When rhombohedral Sr2NCl (strontium nitride chloride) (R-3m) is calculated with r²SCAN, the theoretical smallest valence-to-conduction band gap at the same k-point is 2.197 eV.
We ran PBEsol on orthorhombic AgBF4 (silver tetrafluoroborate) (Cmcm) and found that its isotropic shear modulus μ (Hill approximation) is 6.65 GPa, its VRH Young's modulus is 18.63 GPa, its Poisson's ratio from the Hill-averaged bulk and shear moduli is 0.402, its longitudinal acoustic velocity (polycrystalline average) is 3.187 km s⁻¹ and its polycrystalline transverse sound velocity is 1.290 km s⁻¹.
We ran r²SCAN on triclinic SnGa8GeO16 (P-1) and found that its longest center-to-vertex distance in the Sn coordination polyhedron is 2.086 Å.
When tetragonal Hf2ScNaO6 (I-42m) (at 16 GPa) is calculated with GLLB-SC (remark: doubtful), the electron effective mass m* is 3.74 m_e.
We ran HSE06@PBE on orthorhombic BC2N (P2221) (at 4 GPa) and found that its theoretical smallest valence-to-conduction band gap at the same k-point is 3.374 eV.
We ran WC on rutile-type ruthenium dioxide (at 4.5 GPa) and found that its mean density of states in a window of roughly ±0.2 eV centred on EF is 0.571 states/eV per atom.
When cubic Ge (germanium) (Ia-3) (at 8 GPa) is calculated with LDA, the mean density of states in a window of roughly ±0.2 eV centred on EF is 0.199 states/eV per atom.
When HfVSe4 (R-3m) is calculated with SCAN, the magnetic moment per atom is 0.33 μB per atom.